Simulation summary

DD-PBE0 on HSE06 geometries gives a pair made of Zr at the Hf position and Ti at the Hf position (ZrHf–TiHf) in polar orthorhombic hafnia (Pca2₁) (charge -2, spin 1, about C1 symmetry, nucleus: Hf with 7 O at 2.06 to 2.22 Å, 3.45 Å from the atom with the most spin) (remark: hardly checked against measurements for such a metal; the electron may be partly the host's own; the isotropic part lacks core polarization) an isotropic component of the ¹⁷⁷Hf hyperfine tensor of 3.88 MHz and a ¹⁷⁷Hf anisotropic hyperfine parameter b (A∥ = a + 2b) of -0.14 MHz.